Q: What does harmonic transition-state theory on optB88-vdW//rev-vdW-DF2 give for the reaction HCHO* → CH2* + O* on Mo(110) precovered with 6.2 I per nm² (1.12 nm² cell) (remark: the same calculation in rev-vdW-DF2 missed its lab check on clean surfaces' barriers; any barrier to entering the layer is left out)?
A: The log10 of the probability of reaction per impinging gas molecule at 300 °C, provided the layer does not block it is 0.0.

Task: estimate the r²SCAN result for an In atom (bonded to 5 O; 2.51 Å from the defect) (the lower in shift of 2 such) at interstitial H (charge -1; as H on metal; nearest metals In at 1.9 Å, In at 2.5 Å, In at 2.5 Å, Zn at 2.5 Å and Ga at 2.7 Å) in a-InGaZnO (In:Ga:Zn = 2:1:3) (remark: not checked against measurements; a learned potential made the glass; usually not the lowest form at this charge; without the cell's charged background, about 0.2 eV higher per unit of positive charge; with the core hole its sign may differ).
Answer: initial-state In 1s core-level shift (CLS) from the mean In binding energy in the defect-free film -0.15 eV and initial-state In 1s core-level shift (CLS) from the same atom's binding energy in the pristine structure -0.05 eV

Q: What does harmonic transition-state theory on r2SCAN+rVV10//rev-vdW-DF2 give for the reaction (CH3)2NNH2* → N(CH3)2* + NH2* on Ru(0001) precovered with 1.3 cod per nm² (1.59 nm² cell, cod: 1,5-cyclooctadiene) (remark: the same calculation in rev-vdW-DF2 missed its lab check on clean surfaces' barriers; any barrier to entering the layer is left out; may be too fast, as any rise to the separated fragments isn't counted)?
A: The log10 of the probability of reaction per impinging gas molecule at 300 °C, provided the layer does not block it is 0.0.

Q: What does HSE06 give for Ta(Al) in α-Al2O3 (charge 0, spin 1, about C3 symmetry, nucleus: Ta with 6 O at 2.04 to 2.12 Å, part of the defect and with the most spin) (remark: transition-metal guests' couplings missed their lab check; much of the isotropic part may be the PAW potential's error; the PAW potential made test molecules' isotropic parts too large; the orbital term is left out, and may be large; the isotropic part lacks core polarization; in a test radical the isotropic part was over 25% off the all-electron value)?
A: The smallest-magnitude principal value of the ¹⁸¹Ta hyperfine coupling tensor is -453 MHz, the tantalum-181 hyperfine A-tensor principal value of intermediate magnitude is -453 MHz and the ¹⁸¹Ta hyperfine tensor principal value of largest magnitude is -548 MHz.

Task: estimate the RPBE//rev-vdW-DF2 result for TaBr* → Ta* + Br* on Si-terminated TaSi2(10-12) with 3.9 Cl/nm² precoverage (1.53 nm² cell) (remark: only an estimate, as no saddle converged).
Answer: difference in gas-referenced transition-state energy between the covered and clean surfaces (covered − clean) 0.73 eV

Task: estimate the r²SCAN result for the (Li(i) + Au(Si)) complex in c-Si (in its lowest form at each charge) (remark: the spin is unsure).
Answer: Ω_rel for q = +1 with EF at the valence-band maximum 9.6 Å^3, relaxation volume in charge state +1 with the Fermi level at the conduction band minimum 6.8 Å^3, strain derivative of the defect formation energy, dE_f/dε, for biaxial tension in the (001) plane, q = +1, EF at the VBM -74 meV/%, strain derivative of the defect formation energy for uniaxial stress along [110] (tensile strain positive), charge state +1, EF at the VBM, minimum over defect orientations -36 meV/% and formation energy change per unit tensile strain under [110] uniaxial stress, highest value over orientations, q = +1, EF at the valence band maximum -33 meV/%

Q: What does HSE06 give for polar orthorhombic ZrO2 (space group Pca2_1) with 12.5% of the cations replaced by Sc and 6.25% by Mo (stress-free, one quasi-random Zr26Sc4Mo2O64 cell, single domain, axis 1 the long one and 3 along the polarization as counted from fluorite) (remark: not checked against measurements)?
A: The piezoelectric strain coefficient d33,f of a laterally clamped film, along c is -5.81 pm/V.

Q: What does HSE06 give for substitutional Zn on an In site with added H near the amorphous HfO2/amorphous In2O3 interface (3.1 Å into the amorphous In2O3 from interface 1) (remark: one site in one model; the glass itself may hold the carrier; involves a charge at which the stack's own anions bond to each other; its depth differs with its charge; this method missed its lab check)?
A: The Et − Ev (+2/0), a-In2O3 is 1.30 eV.

Task: estimate the HSE06-D3//r2SCAN+rVV10 result for EtOH adsorbed on AlN(0001), with OH on three in four of the top Al atoms and H2O on the rest (coverage 1.00 per nm², intact) (remark: not checked against measurements; the slab has an unscreened polarization field; the surface is metastable, as it has a lower form).
Answer: adsorption energy (negative if bound) -0.80 eV

Task: estimate the ωB97X-D3(BJ) result for the gas-phase formation of TaHBr4 and SiBr(CH3)3 from TaBr5 and SiH(CH3)3 via ligand exchange.
Answer: S(products) − S(reactants) at 298 K and 1 bar 13.6 J/(mol K) and ΔZPE of reaction 0.5 kJ/mol

Q: What does r²SCAN give for a Ga atom (bonded to 4 O; 3.65 Å from the defect) at interstitial H (charge -1; as H on metal; nearest metals Zn at 1.6 Å, Zn at 1.7 Å, In at 3.1 Å, In at 3.4 Å and Zn at 3.4 Å) in amorphous In-Ga-Zn oxide (In:Ga:Zn = 5:1:6) (remark: such values missed their lab check; a learned potential made the glass; usually not the lowest form at this charge; includes a lasting rearrangement of the glass)?
A: The ⁷¹Ga QCC (C_Q) is -9.3 MHz and the η (EFG) is 0.55.

Task: estimate the HSE06 result for the (W(Hf) + Lu(Hf)) complex in monoclinic HfO2 (charge -1, spin 1, about C1 symmetry, nucleus: Hf with 7 O at 2.05 to 2.25 Å, 3.41 Å from the atom with the most spin).
Answer: local spin population from Voronoi analysis 0.004 electrons and Nd↑ − Nd↓ in the atom's PAW sphere 0.003 electrons

Task: estimate the HSE06-D3(BJ)//r2SCAN+rVV10 with a CCSD(T) cluster correction result for the reaction H* + H* → H2(g) (recombinative desorption) at the two atoms of the upper terrace's last dimer (Si-H and Ge-H) on H-terminated Si(001)-(2×1) with rebonded SB steps (4.73 nm² cell) (remark: not checked against measurements).
Answer: reaction energy including product desorption 1.79 eV, reaction energy, final state = products on the surface before desorption 1.74 eV and desorption energy E_des (gaseous product) 0.05 eV

Q: What does harmonic transition-state theory on RPBE//rev-vdW-DF2 give for the reaction CFO* → CF* + O* on Pt(111)?
A: The 200 °C forward rate constant, log10(k/s⁻¹) is -15.9, the 300 °C forward rate constant, log10(k/s⁻¹) is -11.1, the 400 °C forward rate constant, log10(k/s⁻¹) is -7.7 and the log10 kb (s⁻¹ per site, unit coverages) at 300 °C is -2.4.

Task: estimate the DD-r2SCAN result for P on Si's site next to Y on Zr's site in ZrSiO4 in I41/amd (in its lowest form at each charge) (remark: the pair may not be bound; not checked against measurements).
Answer: lowest principal elastic dipole moment at charge -2 and EF = Ev (positive sign: defect expands the lattice) 16.9 eV, intermediate principal value of the force dipole tensor (elastic dipole, positive for dilation of the crystal) in the -2 charge state, EF at the valence band top 18.8 eV and largest eigenvalue of the defect force-dipole tensor at charge -2, with the Fermi level at the valence band edge (positive when the defect expands the lattice) 28.7 eV

Q: What does r2SCAN on HSE06 geometries give for Sc on Mg's site next to a vacancy of Mg in MgO in Fm-3m (charge +2, spin 3/2, about C2v symmetry, nucleus: Sc with 6 O at 2.05 to 2.17 Å, part of the defect, 3.57 Å from the atom with the most spin)?
A: The local spin population from Voronoi analysis is -0.002 electrons.

Task: estimate the HSE06 result for the (N(O) + Al(Hf)) complex in ordered Hf0.5Zr0.5O2 in Pc (polar orthorhombic phase, Hf and Zr in alternate (001) planes, charge -1, spin 1/2, on the O site with 2 Hf and 1 Zr at a mean 2.11 Å, about C1 symmetry, nucleus: O with 2 Zr at 2.04 to 2.14 Å and 1 Hf at 2.13 Å, 2.89 Å from the atom with the most spin) (remark: this charge is never the stable one).
Answer: smallest-magnitude principal value of the ¹⁷O hyperfine tensor -4.44 MHz, ¹⁷O principal hyperfine coupling constant (middle by magnitude) -4.53 MHz, oxygen-17 hyperfine interaction tensor eigenvalue farthest from zero -14.3 MHz and core-polarization contribution to the ¹⁷O isotropic hyperfine coupling constant 2.45 MHz

Task: estimate the rev-vdW-DF2//r2SCAN+rVV10 result for the reaction H(g) + H* → H2(g) (abstraction by a radical) at a surface Si atom on H-covered 3C-SiC(001)-2×1 (1.52 nm² cell) (remark: not checked against measurements).
Answer: reaction energy ΔE, separated reactants → separated products -1.06 eV, ΔE_rxn from the separated reactants to the adsorbed products, prior to desorption -1.10 eV and desorption energy E_des (gaseous product) 0.04 eV

Q: What does r2SCAN+rVV10//rev-vdW-DF2 give for decomposition of adsorbed CH3C(O)2CHC(C)O to adsorbed CH3C(O)2CHCO and adsorbed atomic carbon on the Rh(100) surface (remark: not checked against measurements)?
A: The reaction energy relative to isolated adsorbed species, without coadsorbate interactions is -1.29 eV.

Q: What does r2SCAN+rVV10 give for a shorted capacitor of tetragonal (P4mm) PbZr0.5Ti0.5O3 (001) between Ru(0001) electrodes (11 cation planes thick, ending in PbO, ordered alloy, hcp Ru strained to fit the film, single domain, planes counted from the interface that the polarization points away from) (remark: not checked against measurements; an interface reacted)?
A: The out-of-plane polar offset Δz(cation–anion) at cation plane 1 is 0.93 angstrom, the out-of-plane polar offset Δz(cation–anion) at cation plane 2 is 0.42 angstrom, the out-of-plane polar offset Δz(cation–anion) at cation plane 3 is 0.53 angstrom, the out-of-plane polar offset Δz(cation–anion) at cation plane 4 is 0.40 angstrom, the out-of-plane polar offset Δz(cation–anion) at cation plane 5 is 0.54 angstrom and the out-of-plane polar offset Δz(cation–anion) at cation plane 6 is 0.39 angstrom.

Q: What does HSE06 give for Bi(Y) in cubic Y2O3 (charge -3, spin 1/2, on the Y site with 6 O at a mean 2.28 Å, about C1 symmetry, nucleus: O with 3 Y at 2.13 to 2.25 Å, 2.85 Å from the atom with the most spin) (remark: this charge is never the stable one)?
A: The p contribution to the site's PAW-sphere spin magnetisation is 0.051 electrons.

Q: What does r2SCAN ΔSCF on r2SCAN+rVV10 geometries give for an F atom (bonded to Xe, and to Zr of the surface) of intact adsorbed XeF2 on bare, unpassivated (-111) surface of the monoclinic polymorph of ZrO2 (coverage 0.75 per nm²) (remark: not checked against measurements; at best metastable, as a reacted form is lower)?
A: The F 1s CLS in the initial-state approximation, relative to F bonded to Xe in isolated XeF2 molecules is 0.93 eV.

Q: What does ωB97M-V//ωB97X-D3(BJ) give for the protolysis reaction HfCl4(g) + CH3CH(CH3)OH(g) → Hf(CH3CH(CH3)O)Cl3(g) + HCl(g) (remark: this method missed its lab check on transition metals' reaction enthalpies)?
A: The enthalpy of reaction at 298 K is -11.9 kJ/mol, the reaction free energy ΔG at 100 °C and 1 bar is -10.5 kJ/mol, the reaction free energy ΔG at 200 °C and 1 bar is -9.3 kJ/mol, the reaction free energy ΔG at 300 °C and 1 bar is -8.0 kJ/mol and the reaction free energy ΔG at 400 °C and 1 bar is -6.8 kJ/mol.

Q: What does harmonic transition-state theory on RPBE//rev-vdW-DF2 give for SiBrI3* dissociation into SiI3* and Br* on the Si-terminated C49-TiSi2(021) surface (a < c < b) (remark: the surface itself rearranges; an adsorbate has partly split; a lower path, on which other bonds change too, may exist; further bonds break past the saddle)?
A: The log10 kb (s⁻¹ per site, unit coverages) at 300 °C is 0.9.